Calculated properties

compound & space group & case & functional & remark & Te–Ge stretching force constant for the 3 nearest Ge neighbors [eV/Å²] & spring constant along the line from tellurium to the 4th closest germanium atom [eV/Å²] \\
\hline
diamond-cubic Ge & Fd-3m & Te on Ge's site, charge +1, 1 unpaired electron & PBEsol & from a small supercell, whose images affect the defect strongly; the host's gap nearly or wholly closes in this functional & 3.6 & 4.2 \\